crystal & case & method & length of the new P-Ge bond in the product [Å] & length of the new C-Ge bond in the product [Å] \\
\hline
H-passivated Ge(100)-2×1 with each dimer atom bonded to one H & reaction PH2(tBu) → PH2* + tBu* (PH2(tBu) = (tert-butyl)phosphine), slab cell with a surface area of 1.28 nm² & r²SCAN+rVV10 & 2.34 & 2.04 \\